DFT results

[ωB97M-V//PBE0-D3(BJ)] gas-phase reaction Zn(OtBu)2 + H2O → Zn(OH)(OtBu) + tBuOH (remark: not checked against measurements): heat of reaction at 298 K (ΔH, negative if exothermic) = 0.6 kJ mol⁻¹, reaction free energy at 298 K and 1 bar = -11 kJ mol⁻¹, reaction free energy at 500 K and 1 bar = -21 kJ mol⁻¹, reaction free energy at 700 K and 1 bar = -31 kJ mol⁻¹